compound; space group; system; method; remark; result
AlN; -; defect pair of Al-site Be and Al-site Be, charge -1, spin 1/2, about Cs symmetry, nucleus: Be with 3 N at 1.71 to 1.73 Å, part of the defect, 2.6 Å from the atom with the most spin; HSE06 hybrid DFT; -; "isotropic hyperfine coupling constant for ⁹Be 1.54 MHz; axial hyperfine constant (A∥ − a_iso)/2 of the ⁹Be nucleus -0.67 MHz; C_Q(⁹Be) 2.01 MHz; quadrupolar asymmetry parameter η_Q 0.09; spin-up minus spin-down electron count in the atom's Voronoi cell 0.013 electrons; l = 0 projected spin population in the atom's PAW sphere -0.001 electrons"
GaN; -; defect pair of Ga-site Be and Ga-site Fe, charge -1, spin 5/2, about C1 symmetry, nucleus: Be with 4 N at 1.82 to 1.84 Å, part of the defect, 3.13 Å from the atom with the most spin; DD-PBE0 on HSE06 geometries; -; "isotropic hyperfine coupling constant for ⁹Be -0.49 MHz; axial hyperfine constant (A∥ − a_iso)/2 of the ⁹Be nucleus -0.35 MHz; C_Q(⁹Be) -0.06 MHz; spin-up minus spin-down electron count in the atom's Voronoi cell 0.012 electrons"
cubic diamond (C); -; defect pair of a substitutional Be dopant and a C interstitial, charge -1, spin 1/2, about C1 symmetry, nucleus: Be with 5 C at 1.59 to 1.82 Å, part of the defect, 1.59 Å from the atom with the most spin; DD-PBE0 on HSE06 geometries; this charge is never the stable one; "isotropic hyperfine coupling constant for ⁹Be 2.81 MHz; axial hyperfine constant (A∥ − a_iso)/2 of the ⁹Be nucleus -0.94 MHz; C_Q(⁹Be) 1.24 MHz; spin-up minus spin-down electron count in the atom's Voronoi cell 0.011 electrons"
4H-SiC; -; defect pair of C-site B and Si-site Be, 4H polytype, charge 0, spin 1/2, on the hexagonal site of Si and the quasi-cubic site of C, about Cs symmetry, nucleus: Be with 3 C at 1.77 to 1.82 Å, part of the defect, 2.44 Å from the atom with the most spin; PBEsol on HSE06 geometries; "this charge is never the stable one; probably depends on the cell's size"; "isotropic hyperfine coupling constant for ⁹Be 0.81 MHz; axial hyperfine constant (A∥ − a_iso)/2 of the ⁹Be nucleus -0.46 MHz; C_Q(⁹Be) 1.94 MHz; spin-up minus spin-down electron count in the atom's Voronoi cell 0.014 electrons"
h-BN; P63/mmc; Be on B's site next to Be on B's site, at the measured lattice, charge +1, spin 3/2, about C1 symmetry, nucleus: Be with 4 N at 1.62 to 1.95 Å, part of the defect, 1.62 Å from the atom with the most spin; PBEsol on HSE06 geometries; -; "isotropic hyperfine coupling constant for ⁹Be 2.45 MHz; axial hyperfine constant (A∥ − a_iso)/2 of the ⁹Be nucleus 0.25 MHz; C_Q(⁹Be) 0.86 MHz; spin-up minus spin-down electron count in the atom's Voronoi cell 0.013 electrons"
bixbyite In₂O₃; -; In-site Be, charge 0, spin 1/2, on the In site with 6 O at a mean 2.19 Å, about C1 symmetry, nucleus: Be with 3 O at 1.60 to 1.66 Å, part of the defect, 2.99 Å from the atom with the most spin; r2SCAN on HSE06 geometries; a lower, rearranged state exists; "isotropic hyperfine coupling constant for ⁹Be 0.38 MHz; axial hyperfine constant (A∥ − a_iso)/2 of the ⁹Be nucleus -0.32 MHz; C_Q(⁹Be) 1.90 MHz; spin-up minus spin-down electron count in the atom's Voronoi cell -0.003 electrons"